DFT results

compound; symmetry; case; method; result
(100) zirconia surface; C2/m; slab thickness = 6.3 Å; revPBE; ionization potential 7.36 eV
Pt4Bi3Sb5; R3; -; vdW-DF-cx; density of states within about 0.4 eV of the Fermi level 0.263 states/eV per atom
MoTi; Pm-3m; neutral Mo vacancy, 32-atom host supercell, Mo-rich regime; PET-OMat-S (machine-learned potential); formation energy 1.70 eV
Mg2SnGeO4; Pm; -; PBE; "mean distance from Sn to its 4 nearest neighbours 2.190 Å; mean distance from Ge to its 4 nearest neighbours 2.092 Å"